{"compound": "NiGa2S4", "system": "neutral Ga vacancy in a sheet, 28-atom cell", "method": "r2SCAN", "height difference Δz between the highest and lowest atoms [Å]": 8.726, "average outward relaxation of the first-neighbor shell around the defect [Å]": -0.218, "maximum displacement of a host atom from its unrelaxed position [Å]": 0.340}